First-principles data

Formula	System	Functional	Remark	Result
tetragonal (P42/nmc) Hf0.5Zr0.5O2 with Ge on 3.12% of the cation sites	stress-free, one quasi-random Zr16Hf15GeO64 cell	HSE06 hybrid DFT	not checked against measurements	shortest axis of the pseudocubic unit cell 5.062 Å; middle pseudocubic lattice parameter 5.062 Å; longest pseudocubic axis 5.193 Å
clean Ru(0001) surface	reaction [CHO2]* + HfCl4 → Cl* + [CHO2]HfCl3* at a full inhibitor layer of HCOOH (bound by HCOOH → CHO2* + ½ H2; 7.6 per nm²), less one molecule per cell,, in-plane cell area 1.57 nm², pressure of the gas 10 Pa	transition-state theory on optB88-vdW//r2SCAN+rVV10	not checked against measurements; the product can fall back, so it assumes a further step that takes 1 s; with estimated vibrations	log10 of the net turnover frequency in s⁻¹ at 150 °C, neglecting competing reactions -3.5; log10 of the net turnover frequency in s⁻¹ at 250 °C, neglecting competing reactions -2.8; log10 of the net turnover frequency in s⁻¹ at 350 °C, neglecting competing reactions -2.4
Al(CH₃)F₂(a) → Al(CH₃)F(a) + F(a) on IrAl(110)-Al/Ir	-	optB88-vdW//rev-vdW-DF2	the same calculation in rev-vdW-DF2 missed its lab check	ETS − EIS, with the adsorbed reactant as initial state 0.71 eV; apparent activation energy relative to the gas-phase reactant -1.42 eV
the aqueous conversion of [Zn(C8H4O4)(H2O)5] (octahedral, singlet, ligand bound by 1 carboxyl O) to [Zn(C8H4O4)(H2O)3] (trigonal bipyramidal, singlet, ligand bound by 2 carboxyl O)	balanced by liquid water; ligand, in any protonation state: phthalate	r2SCAN-D4/SMD//B3LYP-D4 with no outer waters	not checked against measurements	standard Gibbs energy change at 25 °C 12.5 kJ/mol